DFT results

With hybrid DFT (HSE06), we obtain for hexagonal NaBeSb in P6_3/mmc an optical dielectric constant of 8.43, a lowest zone-centre optical mode frequency of 47 cm^-1 and a maximum phonon frequency ω_max at Γ (with NAC) of 563 cm^-1.

With DFT (r2SCAN), we obtain for hexagonal Hf2SeS in P-6m2 a charge-current spin polarization Pj (majority spin positive) of 0.0 %.

Calculations on hexagonal Y3NiIn3Ga2 in P-62m with DFT (r2SCAN) yield a formation enthalpy of -0.7 eV/atom.

Calculations on tetragonal RhCd2 in I4/mmm with DFT (r2SCAN) yield a formation enthalpy of -0.1 eV/atom.

Calculations on trigonal In3SnPS3 in P3m1 with DFT (r2SCAN) yield a calculated Kane energy at the minimum direct band gap of 2.70 eV.

With derived from a calculation of effective masses (r2SCAN on HSE06+D3's structure, without spin-orbit coupling), we obtain for Zn2P2Se6 in R-3 a mean in-plane me* (r²SCAN) of 0.16 m₀.

With DFT (r2SCAN), we obtain for tetragonal Sc4RuCd5 in P4/m a volumetric mass density of 6.81 g/cm3, an E_hull (compound itself excluded from the hull) of 43 meV atom⁻¹, a cohesive energy Ec of 3.12 eV/atom and a DOS(EF) of 0.54 per eV per atom.

Calculations on rhombohedral Li3B2 in R-3m with r2SCAN+rVV10 yield a total magnetic moment per atom of 0.0 μB/atom.

Calculations on tetragonal K2BaBr4 in I-42d with r2SCAN+rVV10 yield a cell volume per atom of 33 Å^3/atom.

Calculations on cubic Rb3Ga4AsBr12 in I23 with hybrid DFT (HSE06) yield a calculated Eg (direct) of 4.28 eV.

Calculations on orthorhombic LiBF4 in Pmn2_1 with DFT (r2SCAN) yield an optical dielectric constant of 1.87, a min. optical phonon freq. of 94 cm^-1, a maximum phonon frequency ω_max at Γ (with NAC) of 1221 cm^-1 and a vibrational frequency of lithium moving in phase with its own copies of 312 cm^-1.

Calculations on CsLiThTe3 in Cmcm (element: Cs) with PBEsol, harmonic yield a Cs RMS thermal displacement per Cartesian direction at 298 K from PBEsol of 0.170 Å.